DFT results

With DFT-HSE06, we obtain for Ti on Hf's site in HfZrO4 (Pc) (polar orthorhombic phase, Hf and Zr in alternate (001) planes, charge +1, spin 1/2, about C1 symmetry) (remark: a lower, rearranged state exists) a net spin on all the Hf atoms of -0.01 electrons, a net spin on all the O atoms of 1.06 electrons, a net spin on all the Ti atoms of -0.04 electrons and a net spin on all the Zr atoms of -0.01 electrons.
With DD-PBE0 on HSE06 geometries, we obtain for the Ru interstitial in m-hafnia (q = +3, S = 1/2, approximately C_i symmetry) a net spin on all the Hf atoms of 0.00 electrons, a net spin on all the O atoms of 0.21 electrons and a net spin on all the Ru atoms of 0.79 electrons.
With PBEsol on HSE06 geometries, we obtain for a vacancy on the Si sublattice in hafnon (hafnium orthosilicate) (charge state 0, total spin 1, approximate point group C1) (remark: a lower, rearranged state exists; the state is in doubt) a net spin on all the Hf atoms of 0.03 electrons, a net spin on all the O atoms of 1.97 electrons and a net spin on all the Si atoms of 0.00 electrons.